At the r2SCAN-D4//ωB97X-D3(BJ) level, the gas-phase dissociation PtCl(CO)2 → PtCl(CO) + CO (remark: not checked against measurements) shows a bond dissociation energy at 0 K of 1.42 eV. According to LAK on r2SCAN geometries, an In atom (bonded to 5 O; 3.52 Å from the defect) at an O vacancy (charge +2; the missing O was bonded to 1 Ga and 3 Zn; nearest metals Zn at 1.8 Å, Ga at 2.0 Å, Zn at 2.8 Å, Zn at 2.8 Å and In at 3.5 Å) in a-InGaZnO4 at a low density of 5.24 g/cm³ (remark: such values missed their lab check, which had only other elements; a learned potential made the glass; includes a lasting rearrangement of the glass) has a quadrupole coupling C_Q of ¹¹⁵In of 235 MHz. According to PBEsol on r2SCAN+rVV10 cells, hydrogenated amorphous silicon carbide (SiC:H) with 42% H (remark: the glass is a bond-switching model) has a theoretical gap with tail states of 2.67 eV. According to r2SCAN+rVV10, the reaction HCl(g) → HCl(surface, split or whole) on initially bare anatase TiO2(101) surface at an adsorbed HCl coverage of 5.2 nm⁻² (in-plane supercell area: 1.16 nm2) (remark: not checked against measurements) has a mean reaction energy (from zero up to this coverage) of -1.28 eV and a mean reaction energy (from 3.4 per nm² up to this coverage) of -1.38 eV. At the DD-PBE0 on HSE06 geometries level, interstitial H next to a Si vacancy defect in zinc-blende SiGe (an ordered alloy, charge 0, spin 1/2, about Cs symmetry, nucleus: Ge with 4 Si at 2.40 to 2.41 Å, 3.96 Å from the atom with the most spin, mean of 2 alike) shows a net spin on the atom (in its Voronoi cell) of 0.036 electrons. According to ωB97M(2)//PBE0-D3(BJ), the gas-phase reaction Co(iPr-amd)3 → Co(iPr-amd)2 + iPr-amd (iPr-amd: N,N'-diisopropylacetamidinato) (remark: not checked against measurements; the functionals disagree widely; far from the other functionals) has a bond dissociation enthalpy at 298 K of 240.5 kJ/mol. According to DFT (r2SCAN), an O atom (bonded to 2 In and 2 Zn at 2.04 to 2.26 Å) in a-InZnO (In:Zn = 1:2) (pristine structure from quench run 2) (remark: such values missed their lab check; a learned potential made the glass) has a quadrupole coupling C_Q of ¹⁷O of -2.20 MHz and a field-gradient asymmetry η of 0.76. According to binary-encounter-Bethe (BEB) theory on Hartree-Fock orbitals with an ωB97M-V threshold, gaseous CaF (name: calcium monofluoride) (remark: not checked against measurements) has an electron-impact ionization rate coefficient (Maxwellian electrons, kT = 2 eV) of 2.8e-15 m³/s, an electron-impact ionization rate coefficient (Maxwellian electrons, kT = 3 eV) of 9.5e-15 m³/s, an electron-impact ionization rate coefficient (Maxwellian electrons, kT = 5 eV) of 2.8e-14 m³/s and an electron-impact ionization rate coefficient (Maxwellian electrons, kT = 10 eV) of 7.2e-14 m³/s. According to DFT (r2SCAN), an In atom (with a share of the trapped electrons; neighbours O at 2.14, 2.28 and 2.31 Å; nearest metal In at 3.00 Å; 2.92 Å from the defect) at an O vacancy holding one H (charge -1; as H on metal; the missing O was bonded to 4 In; nearest metals In at 1.9 Å, In at 2.4 Å, In at 2.7 Å, In at 2.9 Å and In at 3.5 Å) in amorphous multicomponent oxide with In, Ga and Zn cations in a mole ratio of 2:1:1 (remark: a learned potential made the glass; it may ionize in a larger cell; metals trap two of the electrons, and in HSE06 such forms are almost never as stable as charge +1) has a gain of s electrons in the atom's sphere (relative to the same atom without the defect) of 0.32. At the HSE06 on r2SCAN+rVV10 geometries level, a free-standing (001) film of 6 cation layers cut from tetragonal (P42/nmc) Hf0.5Zr0.5O2 (indexed on a 3.6 × 3.6 × 5.2 Å cell, Hf and Zr in alternate planes, 1×2 cell, bare) (remark: not checked against measurements; it may have no barrier to the lower form; only metastable; the k-mesh can miss a band edge) shows an electron affinity (from the bulk band edge, mean of both faces) of 3.00 eV. According to PBE0-D3(BJ)//ωB97X-D3(BJ), fragmentation of a free W(PH3) molecule into PH3⁺ + W⁻ by inelastic electron scattering (remark: not checked against measurements; includes a large, rough spin-orbit shift; a ground state's spin is unsure; the neutral has a lower form) has a thermochemical threshold energy at 0 K of 9.64 eV. According to r2SCAN-D4/SMD//B3LYP-D4 with 12 explicit outer waters, [Pt(NH3)(H2O)3]²⁺(aq) + NH3(aq) ⇌ [Pt(NH3)2(H2O)2]²⁺(aq) + H2O (remark: the same calculation in ωB97M-V/SMD missed its lab check; the method's mean absolute error on like measurements is 1.9 log units) has a log10 of the binding constant at 25 °C of 10.1. At the DFT (PBEsol) level, B-doped wurtzite AlN with B on 20.8% of cation sites (zero stress, single Al38B10N48 SQS, homogeneous polarization switching via the nonpolar h-BN-like phase) shows a spontaneous polarization (half the charge switched along c) of 144.8 μC/cm². According to LAK on r2SCAN geometries, an In atom (bonded to 6 O; 3.01 Å from the defect) at interstitial H (charge -1; as H on metal; nearest metals Ga at 1.7 Å, Zn at 1.7 Å, In at 3.0 Å, Ga at 3.0 Å and In at 3.2 Å) in amorphous multicomponent oxide with In, Ga and Zn cations in a mole ratio of 2:2:1 (remark: such values missed their lab check, which had only other elements; a learned potential made the glass; usually not the lowest form at this charge; includes a lasting rearrangement of the glass) has a quadrupole coupling C_Q of ¹¹⁵In of -208 MHz. At the rev-vdW-DF2//r2SCAN+rVV10 level, the reaction SiH3(NiPr2) → SiH2(NiPr2)* + H* (SiH3(NiPr2) = (diisopropylamino)silane) at a full inhibitor layer of aniline (bound by aniline → C6H6N* + ½ H2; 1.9 per nm²) on bare Ru(0001) (1.57 nm² cell) (remark: not checked against measurements) shows a transition-state energy (relative to the separated reactants) of -2.83 eV and a reaction energy (from the separated reactants to the adsorbed products) of -2.98 eV. According to hybrid DFT (HSE06), a Ni-on-Ga substitution in wurtzite gallium nitride (charge 0, spin 3/2, about C3v symmetry, nucleus: Ga with 4 N at 1.95 Å, 5.18 Å from the atom with the most spin) has a quadrupole coupling eQVzz/h of ⁶⁹Ga of 1.85 MHz, a field-gradient asymmetry η of 0.00 and a net spin on the atom (in its Voronoi cell) of -0.001 electrons.